Compound  Symmetry  Theory  Remark  Result
Li5IrO4  C2/m  DFT-HSE06  -  net spin moment 0.20 Bohr magnetons per atom
La5Cu4Al  P4/mmm  DFT-r2SCAN  doubtful  density of electronic states g(E) within roughly 0.2 eV on either side of the Fermi level 0.677 states/eV per atom